When tetragonal ScAlN2 (110) [P4/mmm, no. 123] (19.3 Å thick layer) is calculated with r2SCAN, the surface energy σ is 1.1 J/m2.
When the (11-20) surface of CoCu [P-6m2] (4.9 Å film) is calculated with PBEsol, the work function is 4.6 eV.
We ran PBE0@PBE on the (11-20) surface of alpha-alane (aluminum hydride) (6.7 Å thick layer) and found that its conduction band minimum below the vacuum level is 3.5 eV.
When a neutral Be vacancy in CsBe2BO3F2 [R32] (36-atom cell) is calculated with PBE, the total magnetic moment per cell is 2 μB and the maximum site-projected spin moment is 0.322 μB.
We ran PBEsol on cubic LiNiAl2 (110) [Fm-3m, no. 225] (4.2 Å thick layer) (remark: doubtful: it includes the strain energy of another functional's geometry) and found that its surface energy σ is 1.2 J/m2.
We ran PBEsol on tetragonal Sr2HfSnO6 (100) [I4/m, no. 87] (5.8 Å thick layer) and found that its valence band maximum below the vacuum level is 5.1 eV.
When orthorhombic TaNb2N3 [Amm2, no. 38] is calculated with PBEsol, the N(E) within ~0.4 eV of EF is 0.108 states/eV per atom.
We ran PBE0 on the (100) surface of AlGaN2 [P-4m2] (11.0 Å film) and found that its calculated minimum direct energy gap is 4.202 eV.
When a sheet of Bi2Sb2SeTe5 is calculated with r2SCAN, the conduction band minimum below the vacuum level is 4.4 eV.
We ran PBE on Zn4TeSe3 [P-43m] and found that its calculated largest gap near EF is 0.945 eV and its calculated energy separation between the highest filled and lowest empty states is 0.945 eV.
We ran revTPSS on the (001) surface of karrooite (MgTi2O5) [Cmcm] (15.0 Å film) (remark: doubtful: it includes the strain energy of another functional's geometry) and found that its surface energy σ is 1.3 J/m2.
When B1 hafnium carbide (001) (7.0 Å thick layer) is calculated with LDA, the N(E) within ~0.2 eV of EF is 0.170 states/eV per atom.
We ran r2SCAN+rVV10 on monoclinic ZnCd2Hg3S3Te3 (010) [Cm, no. 8] (13.0 Å thick layer) and found that its conduction band minimum below the vacuum level is 4.7 eV.
When monoclinic Ni3Sn4 (110) [C2/m, no. 12] (7.6 Å thick layer) is calculated with PBEsol, the N(E) within ~0.2 eV of EF is 0.651 states/eV per atom.
When a two-dimensional (2D) nanosheet of monoclinic Sn2SSe [P21/m, no. 11] (number of layers: 1) is calculated with rev-vdW-DF2, the valence band maximum below the vacuum level is 4.6 eV.
We ran PBE on monoclinic Cr2VAs2I2 [C2/m, no. 12] and found that its net spin moment is 1.3 Bohr magnetons per atom.
When Hg substituting for In in KInSn [F-43m] (1 in 8) is calculated with PBEsol, the lattice parameter along the a axis is 7.276 Å, the average of the 4 shortest interatomic distances from the doping site is 3.143 Å and the relative variation of the volume per atom is 0.391 %.
We ran PBE on orthorhombic MgCd2ZnS2O2 [Amm2, no. 38] and found that its heat of formation is -1.2 eV atom⁻¹.
We ran SevenNet-0 (machine-learned potential) on Al2PAs [R3m] and found that its lowest Γ-point phonon frequency excluding acoustic modes (imaginary reported as negative) is 102.7 cm⁻¹.
We ran LDA on the (110) surface of FePt2Ni [P4/mmm] (7.7 Å film) and found that its calculated Eg is 0.0 eV.
When the (010) surface of VWSi4 [Cmmm] (15.6 Å film) is calculated with r2SCAN, the N(E) within ~0.2 eV of EF is 0.486 states/eV per atom.
We ran HSEsol on monoclinic In3YN4 [P21/m, no. 11] and found that its calculated Eg is 1.5 eV.
We ran SevenNet-l3i5 (machine-learned potential) on SnGeSi2O8 [Imm2] and found that its mean atomic volume is 10 Å³/atom.
We ran PBEsol on a neutral Ga vacancy (V(Ga)) (4-fold site) in trigonal Ga2NAs [P3m1, no. 156] (supercell of 36 atoms) and found that its N(E) within ~0.4 eV of EF is 0.151 states/eV per atom.